DFT results

We ran hybrid DFT (HSE06) on an N dangling bond backed by two Si and one Al, with the N replaced by O, near the Si₃N₄/polar Al₀.₂₅Ga₀.₇₅N interfaces (1.1 Å into the amorphous Si3N4 from interface 1, the metal face, (0001), of Al0.25Ga0.75N against Si3N4) (remark: one site in one model; not checked against measurements) and found that its ΔE_rxn for passivation against O₂ and N₂ molecules at a mid-gap E_F of Al₀.₂₅Ga₀.₇₅N (negative exothermic) is -3.44 eV. We ran DFT (r2SCAN) on an N-site dangling bond with two Si back-bonds occupied by O instead of N, near the Si₂N₂O/Si(001) interface (4.6 Å into the amorphous Si2N2O from interface 1) (remark: one site in one model; not checked against measurements) and found that its passivation reaction energy (negative if exothermic) exchanging atoms with O₂ molecules and N₂ molecules at a Fermi level at mid-gap of Si is -3.94 eV.